DFT results

CdK$_{2}$SbH (space group P2$_{1}$/m), (010) surface plane, 9.6-Å-thick slab; DFT-HSE06; geometric slab thickness excluding atomic radii 7.729 angstrom; minimum nearest-neighbour distance 1.875 angstrom
hexagonal YH$_{3}$O$_{3}$, (0001) surface plane, 3.5-Å-thick slab; DFT-HSE06; geometric slab thickness excluding atomic radii 4.020 angstrom; minimum nearest-neighbour distance 0.957 angstrom
SrHOI (space group Pnma), (010) surface plane, 4.2-Å-thick slab; DFT-HSE06; geometric slab thickness excluding atomic radii 4.490 angstrom; minimum nearest-neighbour distance 0.956 angstrom
Cs$_{2}$SiH$_{2}$F$_{4}$ (space group C2/m), (010) surface plane, 5.9-Å-thick slab; DFT-r2SCAN; geometric slab thickness excluding atomic radii 4.619 angstrom; minimum nearest-neighbour distance 1.524 angstrom
BaHAt (space group P4/nmm), (100) surface, 7.1 Å film; DFT-HSE06; geometric slab thickness excluding atomic radii 5.310 angstrom; minimum nearest-neighbour distance 2.494 angstrom
Cu$_{2}$V (space group P6/mmm), (10-11) surface plane, 10.0-Å-thick slab; DFT-r2SCAN; geometric slab thickness excluding atomic radii 8.552 angstrom
Cs2NaScH6 (space group Fm-3m), (110) surface, 12.5 Å film; DFT-HSE06; geometric slab thickness excluding atomic radii 11.96 angstrom; minimum nearest-neighbour distance 1.923 angstrom
δ-TiH$_{2}$ (space group Fm-3m), (111) surface plane, 7.6-Å-thick slab; DFT-r2SCAN; geometric slab thickness excluding atomic radii 6.865 angstrom; minimum nearest-neighbour distance 1.905 angstrom
Sr2NH (space group R-3m), (10-10) surface, 6.5 Å film; DFT-r2SCAN; geometric slab thickness excluding atomic radii 5.904 angstrom; minimum nearest-neighbour distance 2.209 angstrom
EuH2 (space group Pnma), (010) surface, 7.3 Å film; DFT-PBEsol; geometric slab thickness excluding atomic radii 5.932 angstrom; minimum nearest-neighbour distance 2.202 angstrom
SrLi$_{2}$AsH (space group Cmcm), (100) surface plane, 8.4-Å-thick slab; DFT-HSE06; geometric slab thickness excluding atomic radii 6.410 angstrom; minimum nearest-neighbour distance 1.806 angstrom
CrNaK$_{2}$H$_{6}$ (space group Fm-3m), (110) surface plane, 5.7-Å-thick slab; DFT-r2SCAN; geometric slab thickness excluding atomic radii 4.817 angstrom; minimum nearest-neighbour distance 1.696 angstrom
RbHS (space group P2$_{1}$/m), (010) surface plane, 10.1-Å-thick slab; DFT-HSE06; geometric slab thickness excluding atomic radii 8.871 angstrom; minimum nearest-neighbour distance 1.344 angstrom
Cs2PtH4 (space group P42/mnm), (100) surface, 6.1 Å film; DFT-HSE06; geometric slab thickness excluding atomic radii 4.999 angstrom; minimum nearest-neighbour distance 1.640 angstrom
PdZr$_{2}$H$_{2}$ (space group I4/mmm), (100) surface plane, 7.9-Å-thick slab; DFT-r2SCAN; geometric slab thickness excluding atomic radii 6.684 angstrom; minimum nearest-neighbour distance 1.953 angstrom
SrHN (space group Cmcm), (001) surface plane, 8.1-Å-thick slab; DFT-HSE06; geometric slab thickness excluding atomic radii 7.097 angstrom; minimum nearest-neighbour distance 1.033 angstrom
rock-salt RuH, (110) surface plane, 5.6-Å-thick slab; DFT-r2SCAN; geometric slab thickness excluding atomic radii 4.394 angstrom; minimum nearest-neighbour distance 1.927 angstrom
Rb2HOCl (space group P21/m), (010) surface, 4.4 Å film; DFT-HSE06; geometric slab thickness excluding atomic radii 3.563 angstrom; minimum nearest-neighbour distance 0.960 angstrom
SrHOBr (space group P63mc), (11-20) surface, 10.4 Å film; DFT-HSE06; geometric slab thickness excluding atomic radii 9.229 angstrom; minimum nearest-neighbour distance 0.959 angstrom
Pd3In2As (space group Cmc21), (100) surface, 5.8 Å film; DFT-PBEsol (remark: doubtful: the cells may differ in a second way, such as a distortion that only some of them made, so their differences needn't come from the stated change); geometric slab thickness excluding atomic radii 4.105 angstrom
In$_{5}$YCa$_{4}$ (space group P4/mmm), (110) surface plane, 8.0-Å-thick slab; DFT-r2SCAN (remark: doubtful: the cells may differ in a second way, such as a distortion that only some of them made, so their differences needn't come from the stated change); geometric slab thickness excluding atomic radii 5.707 angstrom
IrRaNaH$_{6}$ (space group F-43m), (110) surface plane, 11.2-Å-thick slab; DFT-HSE06; geometric slab thickness excluding atomic radii 10.50 angstrom; minimum nearest-neighbour distance 1.650 angstrom
RbSiH$_{3}$ (space group P2$_{1}$/m), (010) surface plane, 13.4-Å-thick slab; DFT-r2SCAN; geometric slab thickness excluding atomic radii 13.22 angstrom; minimum nearest-neighbour distance 1.530 angstrom
LaCaBa (space group P4/nmm), (100) surface plane, 3.9-Å-thick slab; DFT-r2SCAN (remark: doubtful: a label or description may not fit the structure that was computed); geometric slab thickness excluding atomic radii 4.925 angstrom
Fr2PtH2 (space group I4/mmm), (100) surface, 4.4 Å film; DFT-r2SCAN; geometric slab thickness excluding atomic radii 3.121 angstrom; minimum nearest-neighbour distance 1.660 angstrom
SmH2 (space group Fm-3m), (110) surface, 9.6 Å film; DFT-PBEsol; geometric slab thickness excluding atomic radii 7.748 angstrom; minimum nearest-neighbour distance 2.261 angstrom
dittmarite-type KH$_{2}$MnPO$_{5}$, (100) surface plane, 8.5-Å-thick slab; DFT-r2SCAN (remark: not the ground state); geometric slab thickness excluding atomic radii 7.854 angstrom; minimum nearest-neighbour distance 0.977 angstrom
Ca$_{2}$AsH (space group P4/nmm), (100) surface plane, 4.4-Å-thick slab; DFT-HSE06; geometric slab thickness excluding atomic radii 4.559 angstrom; minimum nearest-neighbour distance 2.321 angstrom
ordered Zr$_{0.5}$Ti$_{0.5}$Mn$_{2}$ (space group P-3m1), (10-10) surface plane, 8.3-Å-thick slab; DFT-PBEsol; geometric slab thickness excluding atomic radii 7.134 angstrom
CaHOF (space group Pmn2$_{1}$), (100) surface plane, 5.3-Å-thick slab; DFT-HSE06; geometric slab thickness excluding atomic radii 3.677 angstrom; minimum nearest-neighbour distance 0.966 angstrom
ZnCaSbH (space group R-3m), (11-20) surface plane, 6.5-Å-thick slab; DFT-HSE06; geometric slab thickness excluding atomic radii 4.885 angstrom; minimum nearest-neighbour distance 1.673 angstrom
K2MgH4 (space group I4/mmm), (001) surface, 20.1 Å film; DFT-HSE06; geometric slab thickness excluding atomic radii 17.56 angstrom; minimum nearest-neighbour distance 1.992 angstrom